DFT results

crystal	symmetry	system	functional	remark	E_surf [J m-2]
tetragonal F₂V	No. 136	(001) face, 6.6-Å-thick slab	PBE+U	doubtful: it includes the strain energy of another functional's geometry	1.0
orthorhombic MoTaW	No. 42	(100) face, 4.8-Å-thick slab	r²SCAN	doubtful: it includes the strain energy of another functional's geometry	3.7
TiAlO3	R-3	(11-20) surface, 9.9 Å film	SevenNet-0 (machine-learned potential)	-	1.2
orthorhombic CdPbSe₂	No. 31	(100) face, 4.0-Å-thick slab	r²SCAN	doubtful: it includes the strain energy of another functional's geometry	0.2
monoclinic CoRu₃	No. 12	(001) face, 9.1-Å-thick slab	GGA-PBEsol	-	3.3
cubic HgY	No. 221	(110) face, 7.8-Å-thick slab	PET-MAD-S 1.6 (machine-learned potential)	-	1.1
monoclinic InN₄Sc₃	No. 11	(010) face, 4.9-Å-thick slab	GGA-PBE	-	2.4
orthorhombic Ge₂NbTi	No. 65	(100) face, 3.6-Å-thick slab	GGA-PBEsol	-	2.0